{"compound": "SnF₄ (001)", "system": "reaction Sn* + 4 F* + DME(g) → Sn vacancy + SnF4(DME)(g) (DME = 1,2-dimethoxyethane) at a top Sn atom (originally bonded to 6 F), in-plane supercell area: 1.65 nm2", "method": "RPBE//r2SCAN+rVV10", "remark": "not checked against measurements", "overall reaction energy, normalised to the number of atoms removed [eV]": 0.86}
{"compound": "InF₃ (01-12)", "system": "reaction In* + 3 F* + N2H4(g) → In vacancy + InF3(N2H4)(g) at a top In atom (originally bonded to 6 F), in-plane supercell area: 1.17 nm2", "method": "ωB97M-V//r2SCAN+rVV10", "remark": "not checked against measurements", "overall reaction energy, normalised to the number of atoms removed [eV]": 3.32}
{"compound": "β-ZrF₄(100) + 1 ZrF₄ unit", "system": "reaction Zr* + 4 F* + 2 CF3COOH(g) → ZrF2(CF3COO)2(g) + 2 HF(g) at the added Zr atom (originally bonded to 6 F), in-plane supercell area: 1.54 nm2", "method": "RPBE//r2SCAN+rVV10", "remark": "r2SCAN+rVV10 missed its lab check on which materials etch", "overall reaction energy, normalised to the number of atoms removed [eV]": 0.71}
{"compound": "MgCl₂ (10-14)", "system": "reaction Mg* + 2 Cl* + CNCH3(g) → Mg vacancy + MgCl2(CNCH3)(g) at a top Mg atom (originally bonded to 5 Cl), in-plane supercell area: 1.56 nm2", "method": "RPBE//r2SCAN+rVV10", "remark": "not checked against measurements", "overall reaction energy, normalised to the number of atoms removed [eV]": 1.09}
{"compound": "fluorinated monoclinic ZrO2(-111), with 18.0 F per nm²", "system": "reaction Zr* + 4 F* + 2 H2(g) → Zr vacancy + ZrH2F2(g) + 2 HF(g) at a top Zr atom (originally bonded to 6 F; already out on the surface, 6.4 Å from its lattice site), in a rebuilt form of the surface, 1.33 nm² cell", "method": "HSE06-D3(BJ)//r2SCAN+rVV10", "remark": "r2SCAN+rVV10 missed its lab check on which materials etch; the surface has many rebuilt forms, and lower ones may exist; the surface is metastable, as it has a lower form", "overall reaction energy, normalised to the number of atoms removed [eV]": 6.71}
{"compound": "GaF₃ (bulk)", "space_group": "R-3c", "system": "etch reaction GaF3(s) + 3 CH3SH(g) → Ga(SCH3)3(g) + 3 HF(g)", "method": "HSE06-D3(BJ)//r2SCAN+rVV10", "remark": "only r2SCAN+rVV10 has a lab check's verdict", "overall reaction energy, normalised to the number of atoms removed [eV]": 1.83}
{"compound": "ScF₃ (bulk)", "space_group": "Pm-3m", "system": "etch reaction ScF3(s) + 2 PEt3(g) → ScF3(PEt3)2(g)", "method": "rev-vdW-DF2//r2SCAN+rVV10", "remark": "only r2SCAN+rVV10 has a lab check's verdict", "overall reaction energy, normalised to the number of atoms removed [eV]": 1.10}
{"compound": "HfF₄ (bulk)", "space_group": "C2/c", "system": "etch reaction HfF4(s) + 4 CH3SH(g) → Hf(SCH3)4(g) + 4 HF(g)", "method": "ωB97M-V//r2SCAN+rVV10", "remark": "only r2SCAN+rVV10 has a lab check's verdict", "overall reaction energy, normalised to the number of atoms removed [eV]": 6.48}
{"compound": "HfF₄ (-111)", "system": "reaction Hf* + 4 F* + 3 Sn(acac)2(g) → Hf vacancy + HfF(acac)3(g) + 3 SnF(acac)(g) at a top Hf atom (originally bonded to 6 F), in-plane supercell area: 1.78 nm2", "method": "RPBE//r2SCAN+rVV10", "remark": "r2SCAN+rVV10 missed its lab check on which materials etch", "overall reaction energy, normalised to the number of atoms removed [eV]": 0.44}
{"compound": "PbF₂ (bulk)", "space_group": "Fm-3m", "system": "etch reaction PbF2(s) + 2 Hacac(g) → Pb(acac)2(g) + 2 HF(g)", "method": "ωB97M-V//r2SCAN+rVV10", "remark": "only r2SCAN+rVV10 has a lab check's verdict", "overall reaction energy, normalised to the number of atoms removed [eV]": 2.07}
{"compound": "Y₂O₃ (bulk)", "space_group": "Ia-3", "system": "etch reaction 1/2 Y2O3(s) + 3 HCl(g) + THF(g) → YCl3(THF)(g) + 1.5 H2O(g)", "method": "ωB97M-V//r2SCAN+rVV10", "remark": "only r2SCAN+rVV10 has a lab check's verdict", "overall reaction energy, normalised to the number of atoms removed [eV]": -0.29}
{"compound": "MnCl₂ (10-14)", "system": "reaction Mn* + 2 Cl* + HI(g) → Mn vacancy + MnClI(g) + HCl(g) at a top Mn atom (originally bonded to 5 Cl), in-plane supercell area: 1.58 nm2", "method": "HSE06-D3(BJ)//r2SCAN+rVV10", "remark": "r2SCAN+rVV10 missed its lab check on which materials etch", "overall reaction energy, normalised to the number of atoms removed [eV]": 2.85}